PBEsol predicts that a TiMnRhCo(1 1 0) slab [No. 216] (t_film = 4.2 Å) has a surface formation energy of 2.2 J/m^2. HSE06 predicts that a Mg4AlSn(1 0 1) slab [No. 123] (t_film = 3.9 Å) (remark: doubtful: it includes the strain energy of another functional's geometry) has a surface formation energy of 0.6 J/m^2.